Computed values

NiPdGe2 in Pmn21, (100) facet, 7.1 Å thick film
functional: DFT (PBE)
density of states within about 0.2 eV of the Fermi energy: 0.481 states/eV per atom

eta-Sn4Au in Ccce, (110) facet, 5.8 Å thick film
functional: DFT (PBEsol)
remark: doubtful
density of states within about 0.2 eV of the Fermi energy: 0.461 states/eV per atom

SnNiCuAg in Pmn21, (100) facet, 4.3 Å thick film
functional: DFT (PBEsol)
density of states within about 0.2 eV of the Fermi energy: 0.638 states/eV per atom

TaAsO in P21/c, (010) facet, 11.3 Å thick film
functional: r2SCAN meta-GGA
density of states within about 0.2 eV of the Fermi energy: 0.232 states/eV per atom

orthorhombic NiGe
functional: DFT (PBEsol)
density of states within about 0.2 eV of the Fermi energy: 0.297 states/eV per atom

In4Li5, film, in (0001) orientation,, thickness ≈ 9 Å, indexed as {111} in the underlying cubic cell, Cd substituted for the outermost Li
functional: r2SCAN meta-GGA
remark: doubtful
density of states within about 0.2 eV of the Fermi energy: 0.207 states/eV per atom

rutile WO2 in P42/mnm, (100) surface, 5.0 Å film
functional: DFT (PBEsol)
density of states within about 0.2 eV of the Fermi energy: 0.527 states/eV per atom

beta-brass (ZnCu)
functional: MS2
density of states within about 0.2 eV of the Fermi energy: 0.243 states/eV per atom
Fermi-surface average of v_F: 13.57 10⁵ m/s

ordered Sn0.5Ge0.5 in P-3m1, (10-10) facet, hydrogen-terminated film, 11.1 Å thick
functional: DFT (PBE)
remark: doubtful
density of states within about 0.2 eV of the Fermi energy: 0.048 states/eV per atom

IrPtGeSi in Pmn21
functional: DFT (PBE)
density of states within about 0.2 eV of the Fermi energy: 0.140 states/eV per atom

Sn2CuAu in Imm2
functional: PW91
density of states within about 0.2 eV of the Fermi energy: 0.333 states/eV per atom

W2Ta in Fmmm, (100) facet, 6.4 Å thick film
functional: DFT (PBE)
remark: doubtful: the cell's symmetry or starting geometry may have kept it from a lower structure
density of states within about 0.2 eV of the Fermi energy: 1.249 states/eV per atom

CuAl7 in Cmmm
functional: DFT (PBE)
remark: doubtful: the k-mesh, or the interpolation on it, may be too coarse
density of states within about 0.2 eV of the Fermi energy: 0.364 states/eV per atom

AlNiCoFe in P4mm
functional: DFT (PBE)
density of states within about 0.2 eV of the Fermi energy: 0.856 states/eV per atom
Fermi-surface average of v_F: 2.439 10⁵ m/s
spin polarization around the Fermi energy: -57.64 %
largest on-site spin moment: 2.786 μ_B

body-centered tetragonal In, (101) facet, 8.1 Å thick film
functional: DFT (PBEsol)
remark: doubtful
density of states within about 0.2 eV of the Fermi energy: 0.536 states/eV per atom

CuPbSrO3 in Imm2, (100) facet, 7.0 Å thick film
functional: DFT (PBEsol)
density of states within about 0.2 eV of the Fermi energy: 0.136 states/eV per atom